Calculated properties

When the Ti_Hf-Hᵢ complex in HfO₂ (Pca2₁) (charge 0, spin 1/2, about C1 symmetry, nucleus: Ti with 7 O at 2.08 to 2.34 Å and 1 H at 2.30 Å, part of the defect and with the most spin) is calculated with DD-PBE0 on HSE06 geometries (remark: not checked against measurements; the electron may be partly the host's own), the ⁴⁷Ti quadrupolar coupling constant is 55.6 MHz. When the Ga_Si-Ti_Si complex in 4H-SiC (4H polytype, charge 0, spin 1/2, on the hexagonal site of Si and the quasi-cubic site of Si, about Cs symmetry, nucleus: Ti with 4 C at 1.97 to 2.01 Å, part of the defect, 3.7 Å from the atom with the most spin) is calculated with DD-PBE0 on HSE06 geometries (remark: not checked against measurements; probably depends on the cell's size), the ⁴⁷Ti quadrupolar coupling constant is 15.1 MHz. We ran PBEsol on HSE06 geometries on a vanadium dopant on a Ti site in anatase TiO₂ (charge +2, spin 1/2, about C1 symmetry, nucleus: Ti with 6 O at 1.88 to 2.23 Å, 2.23 Å from the atom with the most spin) (remark: not checked against measurements; a lower, rearranged state exists; the sign means little, as η is near 1) and found that its ⁴⁷Ti quadrupolar coupling constant is 19.9 MHz.